DFT results

Within DD-PBE0, O interstitial in amorphous In-Zn-O (In:Zn = 5:1) (site hosting a peroxo group at defect charge 0, one O having In neighbors at 2.26 and 2.33 Å, its partner Zn at 2.06 Å and In at 2.29 and 2.36 Å) (remark: a learned potential made the glass; not checked against measurements, and a related check on crystals missed; one site in one model; includes a lasting rearrangement of the glass) is found to have a transition level below conduction band (0/-2) of 0.77 eV.